- otherwise H-passivated (110) surface of Si, band of the bend of SiH bonded to Ge (mixed with the bend of SiH bonded to three Si; one mode per cell) at the reacting site after the step SiH3* → SiH* + H2(g) (at two bonded surface atoms (Ge-SiH3 and Ge-H)), 1.3 nm² cell: r2SCAN+rVV10 (remark: the product may have lower forms) harmonic frequency ω 616 cm-1, harmonic wavenumber after deuteration (H → D) 446 cm-1
- α-cristobalite SiO2(101) slab bearing 4.9 single silanols (≡Si-OH) per square nanometer of surface, band of the Si-O stretch of OH bonded to Si (mixed with the motion of the slab's own bonds; the higher in wavenumber of 2 such; one mode per cell) at the reacting site after the step Hf-O-H* + ZrCl4 → Hf-O-ZrCl3* + HCl (earlier: HfCl4 binds at O-H and loses Cl as HCl, then H2O replaces the grafted group's Cl with OH, releasing HCl (three times)), 1.6 nm² cell: r2SCAN+rVV10 (remark: such values missed their lab check in r2SCAN+rVV10; the product may have lower forms) harmonic frequency ω 975 cm-1, harmonic wavenumber after deuteration (H → D) 948 cm-1